First-principles data

Within N12, tetragonal CuMg4Pt5 (P4/mmm) (remark: doubtful: it includes the strain energy of another functional's geometry) is found to have an energy of formation of -0.66 eV/atom.
triclinic Mo13W2 (P-1) was studied in MACE-MPA-0 (machine-learned potential), where its energy of formation equals 0.00 eV/atom.
monoclinic Co2Ni5Pt2 (C2/m) was studied in rMS-RPBEl (remark: doubtful: it includes the strain energy of another functional's geometry), where its energy of formation equals -0.08 eV/atom.
Within DFT (LDA), cubic AgCr4S8Zn (F-43m) (remark: doubtful: it includes the strain energy of another functional's geometry) is found to have an energy of formation of -0.69 eV/atom.